4H-SiC, Mg-vacancy pair (Mg_Si–V_Si), on the quasi-cubic site of Si and the quasi-cubic site of Si, net spin 0 μB at charge 0 and 1 μB at charge -1, in a metastable form at charge 0 | DFT-r2SCAN (remark: the same atoms are lower as another defect; may be a broken-symmetry spin state; such barriers missed their lab check, and real ones can be far lower) | Marcus capture barrier (hole capture at charge -1) 0.04 eV